First-principles data

cubic CoNiO2 [Fd-3m]
functional: DFT (PBE)
remark: doubtful
formation energy: -0.4 eV per atom